Within HSE, a Nb atom occupying a Hf lattice site next to an Al atom occupying a Hf lattice site in monoclinic hafnium oxide (charge +1, spin 1/2, about C1 symmetry, nucleus: O with 1 Al at 1.84 Å and 2 Hf at 2.04 to 2.14 Å, 2.65 Å from the atom with the most spin) (remark: a lower, rearranged state exists) is found to have a ¹⁷O HFC principal value A$_{ii}$ (lowest in magnitude) of -0.98 MHz, a principal component of A(¹⁷O) with the second-largest magnitude of -1.04 MHz, a largest-magnitude principal value of the ¹⁷O hyperfine tensor of -22.7 MHz and an A$_{iso}$^core(¹⁷O) of 5.84 MHz.
Al on Ge's site next to N on O's site in alpha-quartz GeO2 [P3121] (charge 0, spin 1, about C1 symmetry, nucleus: N with 1 Ge at 1.88 Å and 1 Al at 1.97 Å, part of the defect and with the most spin) was studied in r2SCAN on HSE06 geometries (remark: in a test radical the isotropic part was over 25% off the all-electron value), where its a$_{iso}$(¹⁴N) equals 50.4 MHz and its ¹⁴N dipolar HFCC A$_{dip}$ (A∥ = A$_{iso}$ + 2A_dip) equals -21.8 MHz.
the breaking of the silicon-silicon bond in SiH(SiH$_{3}$)$_{2}$-SiH$_{3}$ (a molecular model of silicon) by the HF$_{2}$⁻ ion in water (associative pathway, 4 additional explicit waters, etchant concentration 1 mol/L) was studied in ωB97M-V/C-PCM//B3LYP-D4 (remark: this method missed its lab check), where its activation free energy at 25 °C (largest rise from the reactants or any earlier minimum) equals 122.8 kJ mol⁻¹ and its log10 k (Eyring, per bond, k in s⁻¹, 25 °C, 1 M etchant) equals -8.7.
A Be atom occupying a Si lattice site in β-silicon carbide (spin state with total moment 2 μB for defect charge 0 and 1 μB for defect charge -1) was studied in DD-r2SCAN (remark: the spin is unsure; from an extrapolated curve; such values missed their lab check), where its E$_{rel}$ (q = 0, from the q = -1 geometry) equals 0.37 eV and its mean number of phonons emitted (Huang–Rhys factor) on relaxing in charge state 0 from the charge -1 geometry equals 6.7.
Ge on Si's site next to Zr on Si's site in α-quartz SiO2 [P3221] (charge -1, spin 1/2, about C1 symmetry, nucleus: Si with 4 O at 1.59 to 1.64 Å, 3.08 Å from the atom with the most spin) was studied in r2SCAN on HSE06 geometries (remark: a lower, rearranged state exists; the isotropic part lacks core polarization), where its isotropic hyperfine interaction with the ²⁹Si nucleus equals -19.7 MHz and its ²⁹Si dipolar hyperfine coupling T (A∥ = a$_{iso}$ + 2T) equals -2.30 MHz.
Within harmonic transition-state theory on r2SCAN+rVV10//rev-vdW-DF2, the reaction HfCp2(NH)* + H* → HfCp(NH)* + CpH* on Hf/N-terminated HfN(100) (remark: the same calculation in rev-vdW-DF2 missed its lab check on barriers; the saddle is only one stage's, and another may be higher; the barrier may be far too high, as the path may not begin at the reactant's lowest pose; DFT didn't follow the whole path) is found to have a log10 of the reverse rate constant in s⁻¹ at 300 °C, per site at unit coverages of -1.6.
Within LAK on r2SCAN geometries, an O atom (bonded to 1 In, 1 Ga and 2 Zn; 3.03 Å from the defect) at an O vacancy holding one H (charge -1; as H on metal; the missing O was bonded to 3 In and 1 Zn; nearest metals In at 1.8 Å, In at 2.1 Å, Zn at 2.2 Å, In at 2.3 Å and Ga at 3.2 Å) in a-InGaZnO (In:Ga:Zn = 2:1:1) (remark: such values missed their lab check; a learned potential made the glass; it may ionize in a larger cell; metals trap two of the electrons, and in HSE06 such forms are almost never as stable as charge +1) is found to have a ¹⁷O NMR quadrupolar coupling parameter C_Q of 4.31 MHz.
Within r²SCAN, the 60° asymmetrical ($\bar{3}$ 3 $\bar{4}$)//(0 3 $\bar{1}$) grain boundary of CuAl$_{2}$ (θ phase) is found to have an excess volume per area, ΔV/A of 0.06 Å.
Ga on Al's site next to Li on Al's site in wurtzite AlN [P63mc] (charge -2, atom: Li with 4 N at 2.01 to 2.06 Å, part of the defect) was studied in PBEsol ΔSCF on r2SCAN geometries (remark: such values missed their lab check, which had only other elements), where its Li 1s core-level binding energy shift relative to substitutional Li on the Al site in charge state -2 equals -0.02 eV.
Within r2SCAN+rVV10//rev-vdW-DF2, Ru(EtCp)2 adsorbed on Ru(0001) precovered with 3.8 CO per nm² (1.59 nm² surface supercell) (remark: the same calculation in rev-vdW-DF2 missed its lab check on clean surfaces) is found to have an E$_{ads}$ (negative if bound) of -2.12 eV and a ΔΔE_ads vs. clean surface (positive = weaker binding) of -0.29 eV.
The etch step F2(g) → F (on a further Ge) + F (on a further Si), with the surface's Si-Ge and Ge-F parted, and Ge-F formed (the first reaction of F2 near the Si-Si back bond of (*Si)SiF3; once the site has reacted with 2 F2) on Si$_{0.5}$Ge$_{0.5}$(100)(2×1) with one F per dimer atom (near the site: one Si atom starts bonded to Si at 2.34, Si at 2.36, Si at 2.38, Ge at 2.40 Å, 1.22 nm² cell) was studied in HSE06-D3(BJ)//r2SCAN+rVV10 (remark: r2SCAN+rVV10 missed its lab check on barriers; another bond may react more easily; one random arrangement of the alloy; the saddle may be that of another motion), where its activation energy from the adsorbed state equals 0.09 eV, its relative energy of the transition state, with the separated reactants as zero equals 0.05 eV, its backward reaction barrier equals 5.79 eV and its highest overall barrier between any state and a later state on the energy profile equals 0.09 eV.
Be_i at the 90° Ga-core Shockley partial in gallium antimonide [F$\bar{4}$3m] (Burgers vector 1/6⟨112⟩, line along ⟨110⟩, glide plane (111), core structure: glide set, with the double-period reconstruction, one defect per 17.3 Å of line) was studied in r²SCAN, where its nearest-neighbor distance of Be in bulk, q = 0 equals 2.46 Å, its Löwdin charge of Be in the bulk, charge state 0 equals 1.31 e and its V$_{rel}$ in bulk (charge state 0) equals 4.2 Å³.